DFT results

Si$_{12}$C$_{13}$P (I-4)
functional: r2SCAN
magnetization M: 0.00 μB/atom

GaLiRb$_2$F$_6$ (Fm-3m)
functional: HSE06
computed bandgap: 8.81 eV

palladium monohydride (PdH) (Pbam)
functional: r2SCAN
magnetization M: 0.00 μB/atom

V$_3$Ta$_3$C (Fd-3m)
functional: PBEsol
mean linear thermal expansion coefficient at room temperature (full QHA, PBEsol): 5.1 ppm/K
proportion of the positive thermal expansion contribution cancelled by negative-Grüneisen phonons at room temperature in PBEsol: 0.00 %

Rb2RuAs2 (Fd-3m)
functional: r2SCAN
calculated density: 4.51 g/cc
crystal binding energy relative to isolated atoms: 2.84 eV atom⁻¹
total density of states (TDOS) at E$_F$: 0.774 per eV per atom

SnHgCs$_2$Se$_2$S$_2$ (C2/c)
functional: r2SCAN
average volume per atom: 34.6 Å^3/atom

RuLa$_3$N$_5$ (P4/ncc), (102) surface
functional: r2SCAN+rVV10
surface energy: 1.26 J m⁻²

Al$_2$In$_4$CdAs$_4$Se$_4$ (I-4m2)
functional: r2SCAN+rVV10
magnetization M: 0.00 μB/atom

Pd$_8$Ge (Cmmm)
functional: r2SCAN
average volume per atom: 15.4 Å^3/atom

NbTi$_3$N$_4$ (R-3m)
functional: anisotropic Eliashberg theory in r2SCAN
anisotropic Eliashberg T$_c$ (r2SCAN, with any spin-orbit correction): 3.8 K

wurtzite-derived beryllium silicon nitride
functional: HSE06
computed minimum vertical gap between the valence and conduction bands: 6.66 eV

tetragonal diplatinum silicide
functional: G₀W₀@r2SCAN
G0W0 electron lifetime at 2 eV: 9.4 fs
inelastic mean free path (IMFP) of 2 eV electrons from G₀W₀: 11.3 nm
inelastic mean free path (IMFP) of 5 eV electrons from G₀W₀: 2.3 nm
quasihole lifetime at 2 eV from one-shot GW: 14.3 fs
G0W0 hole inelastic mean free path at 2 eV: 9.9 nm

CuAgB$_2$Se$_4$ (P222$_1$)
functional: AMSET without the carriers' screening of phonons (r2SCAN's bands fitted to HSE06's, with spin-orbit coupling)
Fröhlich scattering fraction for electrons in the impurity-free crystal at 900 K: 88 %
best-to-worst-axis S²σ ratio at 900 K from AMSET, at the electron concentration that maximizes the best-axis S²σ: 3.0
(S²σ)_max along the best-performing axis (n-type, T = 900 K, AMSET): 11.8 μW/(cm K²)
n-type electrical conductivity from AMSET at a carrier density of 10¹⁹ cm⁻³ and T = 900 K: 38 S/cm
AMSET-calculated mobility at 900 K for an electron concentration of 10¹⁹ cm⁻³: 24 cm2/V·s

Ni2In-type calcium difluoride
functional: an optimally tuned hybrid (PBE-based)
computed optimally tuned hybrid-functional separation between the lowest direct gap and the fundamental gap: 0.00 eV
tuned short-range Hartree–Fock exchange fraction: 43.3 %
Wannier spread Ω of the orbital used for tuning: 0.64 Å²

BiSnAl$_3$KSb$_3$ (P3m1)
functional: HSE06
computed minimum vertical gap between the valence and conduction bands: 0.78 eV

Tc$_2$Y (Pbcm)
functional: r2SCAN
enthalpy of formation: -0.18 eV atom⁻¹

Al$_2$PtNiSi$_2$ (P-4m2)
functional: r2SCAN, for the best-conducting or the mean polarisation
lowest plasmon energy (best-conducting or mean polarization): 2.07 eV

VTi$_2$Ni$_4$Cu$_7$O$_{14}$ (C2/m)
functional: r2SCAN
enthalpy of formation: -1.55 eV atom⁻¹

AlGaSb$_2$ (I-42d)
functional: r2SCAN
shear modulus μ: 34 GPa
Young modulus: 84 GPa

GaLuCs$_2$O$_4$ (I-4)
functional: r2SCANh
ε$_s$: 11.9

SnCaNaBrCl$_4$ (P2$_1$/c)
functional: r2SCAN+rVV10
enthalpy of formation: -1.96 eV atom⁻¹

MoON (I41md)
functional: r2SCAN, from the Fermi surface
average plasma frequency ω$_p$: 4.38 eV

Hf$_7$CeO$_{16}$ (P-42m), temperature: 300
functional: r2SCAN
r2SCAN BTE lattice thermal conductivity along c at room temperature: 4.39 W/(m K)

Ge$_3$P$_5$ (C2/m)
functional: HSE06
computed minimum vertical gap between the valence and conduction bands: 1.66 eV
calculated density: 3.06 g/cc